Computed values

vanadium(III) bromide [C2/m], alternating spin-up and spin-down (100) planes by r2SCAN+D3(BJ) (remark: doubtful: the cell isn't fully relaxed) → density of states within about 0.4 eV of the Fermi energy 0.935 states/eV per atom